At the PBEsol level, Pb3Sc4O9 (R3) shows a m_e* of 0.47 m_e.

At the r2SCAN level, Al2TiO5 (Pnnm) shows a maximum first-shell bond length around titanium of 1.825 Å.

According to MACE-MPA-0+D3(BJ) (machine-learned potential), Zn2LaBiO6 (R-3) has a formation enthalpy of -1.9 eV atom⁻¹.

According to HSE06, Ba4AsO6 (R-3c) (remark: without LO-TO splitting) has a highest optical phonon frequency at Γ of 472 cm-1.

According to LDA, Ga2AlPAs2 (P3m1) has a theoretical bandgap of 1.0 eV.

At the AM05 level, Pb2BO3Br (P321) shows an elastic-constant Debye temperature T_D of 172.5 K.

At the PBEsol level, ZnNiO2 (Pmmm) shows a transverse sound velocity v_t of the polycrystalline aggregate of 3.270 km/s and an elastic-constant Debye temperature T_D of 521.1 K.

At the SevenNet-l3i5 (machine-learned potential) level, CaRuPtSi2 (I-4m2) shows a K_0 of 125 GPa.